Crystal & Symmetry & Case & Method & Remark & Result \\
\hline
rocksalt HfN & Fm$\bar{3}$m & - & DFT (LDA) & - & average DOS within approximately ±0.2 eV of the Fermi level 0.291 states/eV per atom; average Fermi velocity 11.31 10⁵ m/s \\
LiMgPdHg & F$\bar{4}$3m & - & DFT-PBE & - & average DOS within approximately ±0.2 eV of the Fermi level 0.360 states/eV per atom; average Fermi velocity 9.406 10⁵ m/s \\
In$_{2}$GaSbAs$_{2}$ & P3m1 & +1.6% axial strain in the [0001] direction & r²SCAN+D3(BJ) & - & average DOS within approximately ±0.2 eV of the Fermi level 0.059 states/eV per atom \\
CaZrSn$_{2}$Si$_{2}$ & Imm2 & - & DFT-PBE & - & average DOS within approximately ±0.2 eV of the Fermi level 0.534 states/eV per atom \\
NiAs-type MoN & - & - & DFT (LDA) & - & average DOS within approximately ±0.2 eV of the Fermi level 0.457 states/eV per atom; average Fermi velocity 7.060 10⁵ m/s \\
NaMoSO & R3m & - & PW91 & - & average DOS within approximately ±0.2 eV of the Fermi level 0.420 states/eV per atom; average Fermi velocity 4.438 10⁵ m/s \\
TiTaN$_{2}$ & P$\bar{6}$m2 & - & SCAN & - & average DOS within approximately ±0.2 eV of the Fermi level 0.423 states/eV per atom; average Fermi velocity 3.966 10⁵ m/s \\
Nb3TaCN2 & I4mm & at 6 GPa & DFT (LDA) & - & average DOS within approximately ±0.2 eV of the Fermi level 0.457 states/eV per atom \\
Mn$_{4}$AuZn$_{3}$ & P4/mmm & +1% axial strain in the [100] direction & DFT-PBEsol & - & average DOS within approximately ±0.2 eV of the Fermi level 0.641 states/eV per atom; spin polarization near the Fermi level -34.41 %; maximum spin magnetic moment on a single atom 3.612 μB \\
NbTiMoN$_{3}$ & Amm2 & under biaxial strain of +1.6% in the (001) plane, other dimensions fixed & DFT (LDA) & - & average DOS within approximately ±0.2 eV of the Fermi level 0.119 states/eV per atom; energy relative to the unstrained structure 13.33 meV per atom; average in-plane stress (tensile positive) 13.52 GPa \\
Co$_{2}$FeCd & Fm$\bar{3}$m & - & DFT-r2SCAN & - & average DOS within approximately ±0.2 eV of the Fermi level 0.967 states/eV per atom; average Fermi velocity 3.115 10⁵ m/s; spin polarization near the Fermi level -69.63 %; maximum spin magnetic moment on a single atom 3.013 μB \\
CdGeCO & R3m & on the lattice of SnGeCO & DFT-PBE & - & average DOS within approximately ±0.2 eV of the Fermi level 0.516 states/eV per atom; average Fermi velocity 3.074 10⁵ m/s \\
LiSc$_{2}$Ga$_{2}$ & P4/mbm & (100) biaxial strain, ε = -2.4% & DFT-r2SCAN & - & average DOS within approximately ±0.2 eV of the Fermi level 0.710 states/eV per atom; energy relative to the unstrained structure 9.202 meV per atom; average in-plane stress (tensile positive) -3.183 GPa \\
TmLi2In & Fm-3m & - & r²SCAN+rVV10 & - & average DOS within approximately ±0.2 eV of the Fermi level 2.215 states/eV per atom; average Fermi velocity 0.861 10⁵ m/s; spin polarization near the Fermi level -88.42 %; maximum spin magnetic moment on a single atom 1.542 μB \\
InNbS$_{4}$ & P$\bar{6}$m2 & - & DFT (LDA) & - & average DOS within approximately ±0.2 eV of the Fermi level 0.959 states/eV per atom \\
tetragonal KZn₂Ga₂ & #129 & - & rSCAN & - & average DOS within approximately ±0.2 eV of the Fermi level 0.434 states/eV per atom \\
TeMoO$_{6}$ & P4/mmm & fixed WMoO$_{6}$ cell & DFT-PBE & doubtful & average DOS within approximately ±0.2 eV of the Fermi level 0.225 states/eV per atom \\
Mo$_{2}$Pt$_{3}$Pd & Pmm2 & under biaxial strain of +2% in the (001) plane, other dimensions fixed & DFT-r2SCAN & - & average DOS within approximately ±0.2 eV of the Fermi level 0.621 states/eV per atom \\
CoAg2 & Fm-3m & - & DFT-r2SCAN & - & average DOS within approximately ±0.2 eV of the Fermi level 0.314 states/eV per atom; average Fermi velocity 9.550 10⁵ m/s; spin polarization near the Fermi level -18.05 %; maximum spin magnetic moment on a single atom 2.019 μB \\
Ru$_{5}$Pt & P$\bar{6}$m2 & - & DFT-PBE & - & average DOS within approximately ±0.2 eV of the Fermi level 0.964 states/eV per atom; shear modulus (VRH average) 154.4 GPa; VRH-averaged elastic modulus E 394.8 GPa; single-crystal elastic constant C11 530.0 GPa; single-crystal elastic constant C12 182.5 GPa; single-crystal elastic constant C13 174.4 GPa \\
HfV$_{2}$MoN$_{4}$ & P2/m & (001) biaxial strain, ε = -1.6% & DFT-PBE & - & average DOS within approximately ±0.2 eV of the Fermi level 0.364 states/eV per atom; energy relative to the unstrained structure 9.570 meV per atom; average in-plane stress (tensile positive) -9.913 GPa \\
bcc Al & - & - & DFT-PBEsol & - & average DOS within approximately ±0.2 eV of the Fermi level 0.428 states/eV per atom; average Fermi velocity 16.08 10⁵ m/s \\
HfNbTiO$_{6}$ & Imm2 & - & DFT-PBE & doubtful & average DOS within approximately ±0.2 eV of the Fermi level 0.551 states/eV per atom; spin polarization near the Fermi level 99.50 % \\
InAs & Fm$\bar{3}$m & fixed InSb cell & DFT-PBEsol & - & average DOS within approximately ±0.2 eV of the Fermi level 0.746 states/eV per atom; average Fermi velocity 7.433 10⁵ m/s \\
Co2FeIn & Fm-3m & on the lattice of Co2FeAl & DFT-PBEsol & doubtful & average DOS within approximately ±0.2 eV of the Fermi level 0.335 states/eV per atom; spin polarization near the Fermi level 17.13 % \\
TaNbCo$_{6}$ & P$\bar{6}$m2 & - & DFT-PBEsol & - & average DOS within approximately ±0.2 eV of the Fermi level 0.939 states/eV per atom \\
Si$_{4}$GeSn$_{3}$ & R3m & - & DFT-PBEsol & - & average DOS within approximately ±0.2 eV of the Fermi level 0.181 states/eV per atom \\
LiMoSe2 & R-3m & - & LAK & - & average DOS within approximately ±0.2 eV of the Fermi level 0.752 states/eV per atom; average Fermi velocity 3.177 10⁵ m/s \\
InBSb2 & P3m1 & - & WC & - & average DOS within approximately ±0.2 eV of the Fermi level 0.260 states/eV per atom; average Fermi velocity 4.931 10⁵ m/s \\
Ta$_{2}$WMo$_{2}$C$_{5}$ & P3m1 & - & vdW-DF-C09 & - & average DOS within approximately ±0.2 eV of the Fermi level 0.403 states/eV per atom \\
Fe$_{2}$Ni & I4/mmm & - & DFT-r2SCAN & - & average DOS within approximately ±0.2 eV of the Fermi level 0.699 states/eV per atom; average Fermi velocity 4.216 10⁵ m/s; spin polarization near the Fermi level -59.16 %; maximum spin magnetic moment on a single atom 2.845 μB \\
Hf2ZrWSi4 & Pmm2 & - & DFT-PBEsol & - & average DOS within approximately ±0.2 eV of the Fermi level 0.500 states/eV per atom \\